First-principles data

silanol-terminated SiO2 (α-cristobalite, (101) face) with 4.9 single ≡Si–OH sites per nm², surface O atom (bonded to H and Si, and to Hf of the adsorbate; 0.1 Å above the adsorbate-free surface's top heavy atom) beside the adsorbed product of the step O-Hf(NEt2)3* + H → O-Hf(NEt2)2(NEtCHMe)* + H2 (earlier: Hf(NEt2)4 binds at O-H and loses NEt2 as HNEt2), coverage 0.61 per nm² by PBEsol ΔSCF on r2SCAN+rVV10 geometries (remark: its lab check passed, but had no case like this; the product may have lower forms) → binding energy Eb of the oxygen 1s level with respect to the vacuum level of the surface without adsorbates (calibrated to one measured line) 538.24 eV, O 1s chemical shift referenced to the substrate's own O 1s line 0.30 eV
hydroxylated α-Al2O3(0001) surface with 15.3 bridging OH groups per nm², O atom (in a molecule with no bond to the surface; bonded to C; accepting 2 H bonds from O) of intact adsorbed HCOOH, coverage 0.73 per nm² by HSE06 ΔSCF on r2SCAN+rVV10 geometries → binding energy Eb of the oxygen 1s level with respect to the vacuum level of the surface without adsorbates (calibrated to one measured line) 536.89 eV, O 1s chemical shift referenced to the substrate's own O 1s line 2.73 eV